Simulation summary

| crystal | symmetry | system | functional | remark | surface energy [J/m²] |
|---|---|---|---|---|---|
| Y3RuGa3Ge2 | P-62m | (10-10) surface, 11.9 Å film | WC | doubtful: it includes the strain energy of another functional's geometry | 1.4 |
| Pt4Ag | R-3m | (10-11) surface, 9.5 Å film | r²SCAN | - | 1.8 |
| Cu4RuY5(110) slab | P4/mmm | film thickness 9.6 Å | r²SCAN | - | 1.2 |
| AuPt(10-10) slab | P6_3/mmc | film thickness 7.3 Å | PBEsol | - | 1.3 |